First-principles data

* InAl3PAs3 (space group Pmm2), at 4 GPa: evGW@r2SCAN calculated band-gap energy 2.0 eV
* Sr<sub>2</sub>SeH<sub>2</sub> (space group I4/mmm): optB88-vdW atomic volume 20 Å3/atom